DFT results

* amorphous GeSe, reaction Ge-Se + H2O → Ge-OH + H-Se of one molecule with one Ge-Se bond, at one 2.43 Å bond picked for a low transition state, with the attacked Ge bonded to 2 Se and 2 Ge, and the leaving Se to 2 Ge at an angle of 94° to the bond: rev-vdW-DF2 on r2SCAN+rVV10 geometries (remark: barely checked against measurements; a learned potential made the glass; probably about 0.2 eV too low, to judge by coupled cluster on molecules; the highest of 2 saddles) energy of the activated complex relative to the free gas and the bare glass 0.40 eV, energy barrier relative to the most stable pre-reaction complex at the bond 0.53 eV